Calculated properties

formula  symmetry  case  functional  Zr-site substitutional solution enthalpy of Ba [eV]  Zr-site substitutional solution enthalpy of Ba at solute saturation [eV]  misfit volume of substitutional barium on the zirconium sublattice [Å³]
monoclinic ZrHf5N5  C2/m  dilute Ba dopant  DFT (r2SCAN)  5.04  5.04  15.3